DFT results

formula & symmetry & theory & result \\
\hline
BeO & P4_2/mnm & DFT-r2SCAN & percent change of axes for 1 percent of volume (a) 0.37; percent change of axes for 1 percent of volume (c) 0.26 \\
wolframite-type TaGaO4 & P2/c & DFT-r2SCAN & percent change of axes for 1 percent of volume (a) 0.30; percent change of axes for 1 percent of volume (b) 0.39; percent change of axes for 1 percent of volume (c) 0.31 \\
Cu4Y3Si4 & Immm & DFT-r2SCAN & percent change of axes for 1 percent of volume (a) 0.31; percent change of axes for 1 percent of volume (b) 0.35; percent change of axes for 1 percent of volume (c) 0.34 \\
barium monoferrite (Fe2BaS4) & - & DFT-r2SCAN & percent change of axes for 1 percent of volume (a) 0.35; percent change of axes for 1 percent of volume (c) 0.30 \\
Al2TeSe2 & I4_1md & r²SCAN+rVV10 & percent change of axes for 1 percent of volume (a) 0.29; percent change of axes for 1 percent of volume (c) 0.42 \\
stannite Cu2ZnSiTe4 & I-42m & r²SCAN+rVV10 & percent change of axes for 1 percent of volume (a) 0.34; percent change of axes for 1 percent of volume (c) 0.32 \\
Sr3Fe3NbSi2O14 & P321 & r²SCAN+U & percent change of axes for 1 percent of volume (a) 0.40; percent change of axes for 1 percent of volume (c) 0.20 \\
ScSe3 & Cmcm & r²SCAN+rVV10 & percent change of axes for 1 percent of volume (a) 0.18; percent change of axes for 1 percent of volume (b) 0.65; percent change of axes for 1 percent of volume (c) 0.17 \\